When the reaction Co* + 2 F* → Co vacancy + CoF2(g) at a top Co atom (originally bonded to 5 F) on CoF₂(110) facet (1.25 nm² supercell) is calculated with HSE06-D3(BJ)//r2SCAN+rVV10 (remark: not checked against measurements), the etch product desorption energy is 4.17 eV. We ran RPBE//r2SCAN+rVV10 on the reaction Hf(OiPr)2* + 2 F* → Hf vacancy + HfF2(OiPr)2(g) at a top Hf atom (originally bonded to 6 F) on HfF₄(100) facet (1.52 nm² supercell) (remark: not checked against measurements; a state may be metastable) and found that its etch product desorption energy is 0.61 eV. We ran rev-vdW-DF2//r2SCAN+rVV10 on the reaction Zr(acnac)3* + F* → Zr vacancy + ZrF(acnac)3(g) (acnac = 4-iminopent-2-en-2-olate) at a top Zr atom (originally bonded to 6 F; already out on the surface, 6.4 Å from its lattice site) on m-ZrO₂(1̄11) fluorinated to 18.0 F per nm² (1.33 nm² supercell with the surface rebuilt) (remark: not checked against measurements; crowded by its periodic images; includes a rearrangement of the surface; the last uptake includes an O atom's return to its site; the surface has many rebuilt forms, and lower ones may exist; the surface is metastable, as it has a lower form) and found that its etch product desorption energy is 3.19 eV. When the reaction MnI2* → Mn vacancy + MnI2(g) at a top Mn atom (originally bonded to 5 Cl) on MnCl2(10-14) (1.58 nm² cell) is calculated with ωB97M-V//r2SCAN+rVV10 (remark: not checked against measurements), the etch product desorption energy is 3.03 eV. When the reaction Pd(THF)* + 2 Cl* → Pd vacancy + PdCl2(THF)(g) at a top Pd atom (originally bonded to 4 Cl) on α-phase PdCl₂(110) (1.55 nm² supercell) is calculated with RPBE//r2SCAN+rVV10 (remark: not checked against measurements; a state may be metastable), the etch product desorption energy is 1.07 eV. When the reaction Zn(OH)* + F* → Zn vacancy + ZnF(OH)(g) at a top Zn atom (originally bonded to 5 F) on ZnF2(110) (1.65 nm² cell) is calculated with r2SCAN+rVV10 (remark: not checked against measurements), the etch product desorption energy is 4.27 eV. We ran rev-vdW-DF2//r2SCAN+rVV10 on the reaction In(OiPr)2* + F* → In vacancy + InF(OiPr)2(g) at a top In atom (originally bonded to 3 O and 3 F) on fluorinated bixbyite In2O3(111), with 3.4 F per nm² (1.78 nm² cell) (remark: not checked against measurements) and found that its etch product desorption energy is 6.10 eV. We ran RPBE//r2SCAN+rVV10 on the reaction Sc(C2H5)3* → Sc vacancy + Sc(C2H5)3(g) at a top Sc atom (originally bonded to 5 F) on ScF₃(100) surface at its five-coordinated site (1.62 nm² supercell) (remark: not checked against measurements; includes a rearrangement of the surface; the vacancy's form may be peculiar to r2SCAN+rVV10) and found that its etch product desorption energy is 2.42 eV. We ran RPBE//r2SCAN+rVV10 on the reaction HfI* + 3 F* → Hf vacancy + HfF3I(g) at a top Hf atom (originally bonded to 6 F) on amorphous HfOF2 (1.39 nm² cell) (remark: not checked against measurements; one site of one small amorphous model) and found that its etch product desorption energy is 0.62 eV. When the reaction YH* + 2 F* → Y vacancy + YHF2(g) at a top Y atom (originally bonded to 3 O and 3 F) on bixbyite-structure Y₂O₃(111) fluorinated to 3.1 F per nm² (1.94 nm² supercell) is calculated with RPBE//r2SCAN+rVV10 (remark: not checked against measurements), the etch product desorption energy is 6.19 eV. We ran RPBE//r2SCAN+rVV10 on the reaction Sn(NH3)2* + 4 F* → Sn vacancy + SnF4(NH3)2(g) at a top Sn atom (originally bonded to 6 F) on SnF₄(001) facet (1.65 nm² supercell) (remark: not checked against measurements) and found that its etch product desorption energy is 1.82 eV. When the reaction Pb(PMe3)* + 2 F* → Pb vacancy + PbF2(PMe3)(g) at a top Pb atom (originally bonded to 7 F) on β-PbF2(111) (1.35 nm² cell) is calculated with r2SCAN+rVV10 (remark: not checked against measurements; the vacancy's form may be peculiar to r2SCAN+rVV10), the etch product desorption energy is 2.48 eV. When the reaction Ga(Me2amd)* + 2 F* → Ga vacancy + GaF2(Me2amd)(g) (Me2amd = N,N'-dimethylacetamidinate) at a top Ga atom (originally bonded to 6 F) on six-coordinated surface site of GaF₃(011̄2) (2.01 nm² supercell) is calculated with r2SCAN+rVV10 (remark: not checked against measurements), the etch product desorption energy is 5.49 eV. We ran HSE06-D3(BJ)//r2SCAN+rVV10 on the reaction Al(acnac)* + 2 F* → AlF2(acnac)(g) (acnac = 4-iminopent-2-en-2-olate) at the added Al atom (originally bonded to 5 F) on α-AlF₃(011̄2) + 1 AlF₃ (1.92 nm² supercell) (remark: not checked against measurements; a state may be metastable) and found that its etch product desorption energy is 2.65 eV. We ran rev-vdW-DF2//r2SCAN+rVV10 on the reaction Zr(tfac)4* → Zr(tfac)4(g) (tfac = trifluoroacetylacetonate) at the added Zr atom (originally bonded to 6 F) on β-ZrF4(100) with one added ZrF4 unit (1.54 nm² cell) (remark: not checked against measurements; a state may be metastable; crowded by its periodic images) and found that its etch product desorption energy is 1.38 eV. We ran rev-vdW-DF2//r2SCAN+rVV10 on the reaction Ca(HCOO)* + F* → Ca vacancy + CaF(HCOO)(g) at a top Ca atom (originally bonded to 7 F) on CaF2(111) (1.52 nm² cell) (remark: not checked against measurements) and found that its etch product desorption energy is 5.38 eV.